{"formula": "tetragonal Ag8Mg3PdSi4Se16", "sg": "P-4m2", "case": "spin polarisation off", "xc": "HSEsol", "volumetric mass density [g/cm^3]": 5.19}
{"formula": "tetragonal Mg5In4Ga4Se17", "sg": "I-4", "xc": "r2SCAN+rVV10", "volumetric mass density [g/cm^3]": 4.58, "energy above the convex hull of competing phases [meV per atom]": 36, "E_coh [eV per atom]": 3.51}
{"formula": "LiHgSi3B3O12", "sg": "P-1", "xc": "r²SCAN", "bulk elastic modulus [GPa]": 96}
{"formula": "MgZnSn2Sb4", "sg": "I-42m", "xc": "HSE", "computed lowest direct bandgap [eV]": 0.24, "computed band gap including spin-orbit coupling [eV]": 0.00}
{"formula": "cubic ScPd7 (111) surface", "sg": "Fm-3m", "xc": "r²SCAN", "E_surf [J m⁻²]": 1.54}
{"formula": "triclinic Y8PdIn7O24 (111) surface", "sg": "P-1", "xc": "r²SCAN", "remark": "may be polar", "E_surf [J m⁻²]": 1.30}
{"formula": "monoclinic Hg4GeS6", "sg": "Cc", "xc": "DD-r2SCANH with spin-orbit coupling", "difference between the lowest direct and fundamental band gaps (E_dir − Eg) in DD-r2SCANH [eV]": 0.00}
{"formula": "tetragonal BaMn2Sb2 (116) surface", "sg": "I4/mmm", "xc": "r2SCAN+rVV10", "E_surf [J m⁻²]": 0.75}
{"formula": "LuCoAl", "sg": "Pnma", "xc": "r²SCAN", "ΔHf [eV per atom]": -0.39}
{"formula": "Ni5SiBi", "sg": "I4/mmm", "xc": "r²SCAN", "volumetric mass density [g/cm^3]": 9.97, "energy above the convex hull of competing phases [meV per atom]": 81, "E_coh [eV per atom]": 4.48, "total DOS at the Fermi energy [per eV per atom]": 0.53}
{"formula": "trigonal Na3Si2B6", "sg": "P-3m1", "xc": "r2SCAN+rVV10", "mean specific surface energy of the Wulff polyhedron [J m⁻²]": 0.77, "largest {hkl} Wulff area fraction [%]": 67, "flatness of the equilibrium crystal habit": 3.65, "degree of elongation of the equilibrium particle shape": 1, "particle sphericity from the Wulff construction": 0.67, "formation energy ΔEf for a 5 nm crystallite [eV per atom]": 0.000}
{"formula": "monoclinic Na23Sb7S32", "sg": "C2", "xc": "r²SCAN", "computed band gap [eV]": 2.13}